Ti2MnBe (space group Fm-3m) by r2SCAN => plasma energy in r2SCAN 3.32 eV, resistivity at 300 K of a square wire 8 nm wide in r2SCAN 48.5 μΩ cm, phonon-limited resistivity at 77 K by Ziman's formula in r2SCAN 2.56 μΩ cm, rise of the phonon-limited resistivity with temperature at 300 K in r2SCAN 0.41 % per K, Drude lifetime of the electrons at 300 K 16.1 fs, ratio of the highest to the lowest resistivity by direction in r2SCAN 1
SnP (space group I4mm) by r2SCAN => plasma energy in r2SCAN 7.39 eV, resistivity at 300 K of a square wire 8 nm wide in r2SCAN 17.1 μΩ cm, phonon-limited resistivity at 77 K by Ziman's formula in r2SCAN 1.10 μΩ cm, rise of the phonon-limited resistivity with temperature at 300 K in r2SCAN 0.38 % per K, Drude lifetime of the electrons at 300 K in r2SCAN 10.4 fs, ratio of the highest to the lowest resistivity by direction 8.00
La2PI2 (space group P-3m1) by r2SCAN => plasma energy in r2SCAN 2.59 eV, resistivity at 300 K of a square wire 8 nm wide in r2SCAN 55.1 μΩ cm, phonon-limited resistivity at 77 K by Ziman's formula in r2SCAN 10.04 μΩ cm, rise of the phonon-limited resistivity with temperature at 300 K in r2SCAN 0.35 % per K, Drude lifetime of the electrons at 300 K in r2SCAN 13.3 fs, ratio of the highest to the lowest resistivity by direction 70.81
ThPdIn (space group P-62m, No. 189) by r2SCAN => plasma energy in r2SCAN 2.85 eV, resistivity at 300 K of a square wire 8 nm wide in r2SCAN 44.6 μΩ cm, phonon-limited resistivity at 77 K by Ziman's formula in r2SCAN 9.82 μΩ cm, rise of the phonon-limited resistivity with temperature at 300 K in r2SCAN 0.34 % per K, Drude lifetime of the electrons at 300 K in r2SCAN 13.1 fs, ratio of the highest to the lowest resistivity by direction in r2SCAN 1.8
LiYPd2As2 (space group P-3m1, No. 164) by r2SCAN => plasma energy in r2SCAN 5.04 eV, resistivity at 300 K of a square wire 8 nm wide in r2SCAN 43.4 μΩ cm, phonon-limited resistivity at 77 K by Ziman's formula in r2SCAN 6.14 μΩ cm, rise of the phonon-limited resistivity with temperature at 300 K 0.35 % per K, Drude lifetime of the electrons at 300 K in r2SCAN 6.2 fs, ratio of the highest to the lowest resistivity by direction in r2SCAN 1.16
KPdH2 (space group Cmcm, No. 63) by r2SCAN => plasma energy in r2SCAN 3.10 eV, resistivity at 300 K of a square wire 8 nm wide in r2SCAN 30.9 μΩ cm, phonon-limited resistivity at 77 K by Ziman's formula in r2SCAN 5.99 μΩ cm, rise of the phonon-limited resistivity with temperature at 300 K in r2SCAN 0.49 % per K, Drude lifetime of the electrons at 300 K in r2SCAN 7.7 fs, ratio of the highest to the lowest resistivity by direction 27.91
Pt3TlAs (space group P4mm, No. 99) by r2SCAN => plasma energy in r2SCAN 3.22 eV, resistivity at 300 K of a square wire 8 nm wide in r2SCAN 40.2 μΩ cm, phonon-limited resistivity at 77 K by Ziman's formula in r2SCAN 3.93 μΩ cm, rise of the phonon-limited resistivity with temperature at 300 K in r2SCAN 0.35 % per K, Drude lifetime of the electrons at 300 K in r2SCAN 24.9 fs, ratio of the highest to the lowest resistivity by direction 1.73
NaRe3O9 (space group P-3m1, No. 164) by r2SCAN => plasma energy in r2SCAN 5.78 eV, resistivity at 300 K of a square wire 8 nm wide in r2SCAN 20.5 μΩ cm, phonon-limited resistivity at 77 K by Ziman's formula 0.40 μΩ cm, rise of the phonon-limited resistivity with temperature at 300 K in r2SCAN 0.543 % per K, Drude lifetime of the electrons at 300 K in r2SCAN 23.6 fs, ratio of the highest to the lowest resistivity by direction in r2SCAN 1.08
L12 TiAl3 (space group Pm-3m, No. 221) by r2SCAN => plasma energy in r2SCAN 6.02 eV, resistivity at 300 K of a square wire 8 nm wide in r2SCAN 22.6 μΩ cm, phonon-limited resistivity at 77 K by Ziman's formula in r2SCAN 0.86 μΩ cm, rise of the phonon-limited resistivity with temperature at 300 K in r2SCAN 0.408 % per K, Drude lifetime of the electrons at 300 K in r2SCAN 12.5 fs, ratio of the highest to the lowest resistivity by direction in r2SCAN 1
YbHgSn (space group P63mc) by r2SCAN => plasma energy in r2SCAN 2.21 eV, resistivity at 300 K of a square wire 8 nm wide in r2SCAN 75.0 μΩ cm, phonon-limited resistivity at 77 K by Ziman's formula in r2SCAN 9.23 μΩ cm, rise of the phonon-limited resistivity with temperature at 300 K in r2SCAN 0.341 % per K, Drude lifetime of the electrons at 300 K in r2SCAN 24.2 fs, ratio of the highest to the lowest resistivity by direction 2.29
Y4AsSe3 (space group I4/mmm, No. 139) by r2SCAN => plasma energy in r2SCAN 5.14 eV, resistivity at 300 K of a square wire 8 nm wide in r2SCAN 33.6 μΩ cm, phonon-limited resistivity at 77 K by Ziman's formula in r2SCAN 4.71 μΩ cm, rise of the phonon-limited resistivity with temperature at 300 K in r2SCAN 0.35 % per K, Drude lifetime of the electrons at 300 K in r2SCAN 7.0 fs, ratio of the highest to the lowest resistivity by direction in r2SCAN 1.63
MgPt7 (space group Fm-3m, No. 225) by r2SCAN => plasma energy in r2SCAN 7.02 eV, resistivity at 300 K of a square wire 8 nm wide in r2SCAN 20.3 μΩ cm, phonon-limited resistivity at 77 K by Ziman's formula 2.24 μΩ cm, rise of the phonon-limited resistivity with temperature at 300 K in r2SCAN 0.35 % per K, Drude lifetime of the electrons at 300 K in r2SCAN 8.7 fs, ratio of the highest to the lowest resistivity by direction in r2SCAN 1
V2AuC (space group P6_3/mmc, No. 194) by r2SCAN => plasma energy in r2SCAN 4.23 eV, resistivity at 300 K of a square wire 8 nm wide in r2SCAN 33.8 μΩ cm, phonon-limited resistivity at 77 K by Ziman's formula in r2SCAN 1.63 μΩ cm, rise of the phonon-limited resistivity with temperature at 300 K in r2SCAN 0.42 % per K, Drude lifetime of the electrons at 300 K 15.3 fs, ratio of the highest to the lowest resistivity by direction in r2SCAN 1.16
Zr3TiPb2C2 (space group P3m1) by r2SCAN => plasma energy in r2SCAN 4.64 eV, resistivity at 300 K of a square wire 8 nm wide in r2SCAN 24.3 μΩ cm, phonon-limited resistivity at 77 K by Ziman's formula in r2SCAN 3.18 μΩ cm, rise of the phonon-limited resistivity with temperature at 300 K in r2SCAN 0.39 % per K, Drude lifetime of the electrons at 300 K in r2SCAN 10.6 fs, ratio of the highest to the lowest resistivity by direction in r2SCAN 6.16
1T-NiTe2 by r2SCAN => plasma energy in r2SCAN 4.68 eV, resistivity at 300 K of a square wire 8 nm wide in r2SCAN 42.8 μΩ cm, phonon-limited resistivity at 77 K by Ziman's formula in r2SCAN 5.22 μΩ cm, rise of the phonon-limited resistivity with temperature at 300 K in r2SCAN 0.35 % per K, Drude lifetime of the electrons at 300 K in r2SCAN 8.6 fs, ratio of the highest to the lowest resistivity by direction 1.08
B2 HoCd by r2SCAN => plasma energy in r2SCAN 4.50 eV, resistivity at 300 K of a square wire 8 nm wide in r2SCAN 41.9 μΩ cm, phonon-limited resistivity at 77 K by Ziman's formula 6.21 μΩ cm, rise of the phonon-limited resistivity with temperature at 300 K in r2SCAN 0.343 % per K, Drude lifetime of the electrons at 300 K in r2SCAN 8.3 fs, ratio of the highest to the lowest resistivity by direction in r2SCAN 1
Zr5Pb3Se (space group P6_3/mcm, No. 193) by r2SCAN => plasma energy in r2SCAN 2.29 eV, phonon-limited resistivity at 77 K by Ziman's formula in r2SCAN 9.04 μΩ cm, rise of the phonon-limited resistivity with temperature at 300 K in r2SCAN 0.355 % per K, Drude lifetime of the electrons at 300 K in r2SCAN 17.9 fs, ratio of the highest to the lowest resistivity by direction in r2SCAN 2.23, phonon-limited resistivity at 300 K along the best direction in r2SCAN 32.90 μΩ cm
LuPd3 (space group Pm-3m) by r2SCAN => plasma energy in r2SCAN 4.95 eV, resistivity at 300 K of a square wire 8 nm wide in r2SCAN 19.8 μΩ cm, phonon-limited resistivity at 77 K by Ziman's formula in r2SCAN 1.63 μΩ cm, rise of the phonon-limited resistivity with temperature at 300 K in r2SCAN 0.35 % per K, Drude lifetime of the electrons at 300 K 23.0 fs, ratio of the highest to the lowest resistivity by direction in r2SCAN 1
Ba2NiSi3 (space group P-62m) by r2SCAN => plasma energy in r2SCAN 2.71 eV, resistivity at 300 K of a square wire 8 nm wide in r2SCAN 24.0 μΩ cm, phonon-limited resistivity at 77 K by Ziman's formula in r2SCAN 9.15 μΩ cm, rise of the phonon-limited resistivity with temperature at 300 K 0.368 % per K, Drude lifetime of the electrons at 300 K in r2SCAN 12.5 fs, ratio of the highest to the lowest resistivity by direction in r2SCAN 11.43
ScSnH (space group P-6m2, No. 187) by r2SCAN => plasma energy in r2SCAN 5.62 eV, resistivity at 300 K of a square wire 8 nm wide in r2SCAN 28.3 μΩ cm, phonon-limited resistivity at 77 K by Ziman's formula in r2SCAN 5.29 μΩ cm, rise of the phonon-limited resistivity with temperature at 300 K 0.349 % per K, Drude lifetime of the electrons at 300 K in r2SCAN 6.3 fs, ratio of the highest to the lowest resistivity by direction in r2SCAN 5.25
Li3Pd (space group Fm-3m, No. 225) by r2SCAN => plasma energy in r2SCAN 5.83 eV, resistivity at 300 K of a square wire 8 nm wide in r2SCAN 27.1 μΩ cm, phonon-limited resistivity at 77 K by Ziman's formula in r2SCAN 1.69 μΩ cm, rise of the phonon-limited resistivity with temperature at 300 K in r2SCAN 0.38 % per K, Drude lifetime of the electrons at 300 K 13.4 fs, ratio of the highest to the lowest resistivity by direction in r2SCAN 1
Sc2MgH2 (space group I4/mmm) by r2SCAN => plasma energy in r2SCAN 3.44 eV, resistivity at 300 K of a square wire 8 nm wide in r2SCAN 26.2 μΩ cm, phonon-limited resistivity at 77 K by Ziman's formula 2.56 μΩ cm, rise of the phonon-limited resistivity with temperature at 300 K in r2SCAN 0.397 % per K, Drude lifetime of the electrons at 300 K in r2SCAN 18.7 fs, ratio of the highest to the lowest resistivity by direction in r2SCAN 2.69
rock-salt InAs (space group Fm-3m, No. 225) by r2SCAN => plasma energy in r2SCAN 6.79 eV, resistivity at 300 K of a square wire 8 nm wide in r2SCAN 43.4 μΩ cm, phonon-limited resistivity at 77 K by Ziman's formula in r2SCAN 7.27 μΩ cm, rise of the phonon-limited resistivity with temperature at 300 K in r2SCAN 0.34 % per K, Drude lifetime of the electrons at 300 K in r2SCAN 3.1 fs, ratio of the highest to the lowest resistivity by direction in r2SCAN 1
NiAs-type ScTe by r2SCAN => plasma energy in r2SCAN 3.13 eV, resistivity at 300 K of a square wire 8 nm wide in r2SCAN 38.4 μΩ cm, phonon-limited resistivity at 77 K by Ziman's formula in r2SCAN 7.24 μΩ cm, rise of the phonon-limited resistivity with temperature at 300 K in r2SCAN 0.36 % per K, Drude lifetime of the electrons at 300 K in r2SCAN 11.4 fs, ratio of the highest to the lowest resistivity by direction 2.17
Mg7Bi (space group P-6m2, No. 187) by r2SCAN => plasma energy in r2SCAN 5.20 eV, resistivity at 300 K of a square wire 8 nm wide in r2SCAN 26.3 μΩ cm, phonon-limited resistivity at 77 K by Ziman's formula in r2SCAN 4.19 μΩ cm, rise of the phonon-limited resistivity with temperature at 300 K in r2SCAN 0.35 % per K, Drude lifetime of the electrons at 300 K in r2SCAN 8.7 fs, ratio of the highest to the lowest resistivity by direction 1.39
YHg (space group Pm-3m, No. 221) by r2SCAN => plasma energy in r2SCAN 4.87 eV, resistivity at 300 K of a square wire 8 nm wide in r2SCAN 43.4 μΩ cm, phonon-limited resistivity at 77 K by Ziman's formula in r2SCAN 7.08 μΩ cm, rise of the phonon-limited resistivity with temperature at 300 K in r2SCAN 0.34 % per K, Drude lifetime of the electrons at 300 K in r2SCAN 6.5 fs, ratio of the highest to the lowest resistivity by direction in r2SCAN 1
Nb2InC MAX phase by r2SCAN => plasma energy in r2SCAN 4.24 eV, resistivity at 300 K of a square wire 8 nm wide in r2SCAN 32.9 μΩ cm, phonon-limited resistivity at 77 K by Ziman's formula in r2SCAN 2.84 μΩ cm, rise of the phonon-limited resistivity with temperature at 300 K 0.40 % per K, Drude lifetime of the electrons at 300 K in r2SCAN 11.3 fs, ratio of the highest to the lowest resistivity by direction in r2SCAN 2.06
ScPd3H (space group Pm-3m, No. 221) by r2SCAN => plasma energy in r2SCAN 2.32 eV, resistivity at 300 K of a square wire 8 nm wide in r2SCAN 63.7 μΩ cm, phonon-limited resistivity at 77 K by Ziman's formula in r2SCAN 3.02 μΩ cm, rise of the phonon-limited resistivity with temperature at 300 K 0.419 % per K, Drude lifetime of the electrons at 300 K in r2SCAN 30.7 fs, ratio of the highest to the lowest resistivity by direction in r2SCAN 1
ZrMoP (space group P-62m, No. 189) by r2SCAN => plasma energy in r2SCAN 2.42 eV, resistivity at 300 K of a square wire 8 nm wide in r2SCAN 50.5 μΩ cm, phonon-limited resistivity at 77 K by Ziman's formula in r2SCAN 5.63 μΩ cm, rise of the phonon-limited resistivity with temperature at 300 K in r2SCAN 0.39 % per K, Drude lifetime of the electrons at 300 K 15.7 fs, ratio of the highest to the lowest resistivity by direction in r2SCAN 2.24
YMg2 Laves phase by r2SCAN => plasma energy in r2SCAN 3.30 eV, resistivity at 300 K of a square wire 8 nm wide in r2SCAN 54.8 μΩ cm, phonon-limited resistivity at 77 K by Ziman's formula in r2SCAN 7.17 μΩ cm, rise of the phonon-limited resistivity with temperature at 300 K in r2SCAN 0.35 % per K, Drude lifetime of the electrons at 300 K 11.2 fs, ratio of the highest to the lowest resistivity by direction in r2SCAN 1.23
Ca2Ni2GaC (space group Immm, No. 71) by r2SCAN => plasma energy in r2SCAN 3.86 eV, resistivity at 300 K of a square wire 8 nm wide in r2SCAN 17.4 μΩ cm, phonon-limited resistivity at 77 K by Ziman's formula in r2SCAN 1.68 μΩ cm, rise of the phonon-limited resistivity with temperature at 300 K in r2SCAN 0.38 % per K, Drude lifetime of the electrons at 300 K in r2SCAN 26.8 fs, ratio of the highest to the lowest resistivity by direction 6.19
BiThTe (space group P4/nmm) by r2SCAN => plasma energy in r2SCAN 4.24 eV, resistivity at 300 K of a square wire 8 nm wide in r2SCAN 36.7 μΩ cm, phonon-limited resistivity at 77 K by Ziman's formula in r2SCAN 5.01 μΩ cm, rise of the phonon-limited resistivity with temperature at 300 K in r2SCAN 0.34 % per K, Drude lifetime of the electrons at 300 K in r2SCAN 11.8 fs, ratio of the highest to the lowest resistivity by direction 16.57